HSE gives kesterite copper zinc germanium sulfide an energy of formation of -0.59 eV per atom. r2SCANh predicts that La$_{8}$AgGa$_{15}$O$_{36}$ (P2, no. 3) has an energy of formation of -2.54 eV per atom.